crystal & space group & system & method & remark & ΔE_f [eV per atom] & experiment \\
\hline
VP4 & C2/c & - & DFT-PBEsol & - & -0.43 & - \\
LaCuIn2 & Cmcm, orthorhombic & - & DFT (LDA) & doubtful: it includes the strain energy of another functional's geometry & -0.39 & - \\
HfNbSn2S8 & Pm, monoclinic & 2D sheet, 1-layer & r2SCAN+D3(BJ) & - & -0.96 & - \\
KHSeO3 & P-1, triclinic & - & DFT-r2SCAN & - & -1.29 & KHSeO3 (phase not stated): formation enthalpy -773.49 kJ/mol, or -1.3361 eV/atom (polycrystal, 298.15 K, solution calorimetry) \\
Hf6CuTe2 & P-62m, hexagonal & - & DFT (LDA) & doubtful: it includes the strain energy of another functional's geometry & -0.41 & - \\
Hf3ZrBi2As2 & P3m1, trigonal & - & DFT-HSE06 & doubtful: it includes the strain energy of another functional's geometry & -0.82 & - \\
MnBeTe2 & Cm, monoclinic & - & DFT-HSE06 & not the ground state & -0.57 & - \\
ZrMnZn3Cu & R3m, rhombohedral & - & DFT (LDA) & - & -0.12 & - \\
YBiO3 & R-3, rhombohedral & - & MS1 & - & -2.41 & - \\
YAu8Al2 & C2/m, monoclinic & - & DFT-HSE06 & doubtful: it includes the strain energy of another functional's geometry & -0.42 & - \\
LaTaGe & P4/nmm, tetragonal & - & MACE-MPA-0 (machine-learned potential) & - & -0.53 & - \\
Cs2K2SnGeF12 & C2, monoclinic & - & DFT (LDA) & doubtful: it includes the strain energy of another functional's geometry & -3.03 & - \\